## LuNa3F6 (#206)
DFT-r2SCAN results
volume: 14.6 Å³/atom

## InNiO3 (#146)
r2SCAN+U results
density: 6.92 g/cm³
energy above competing phases: 72 meV/atom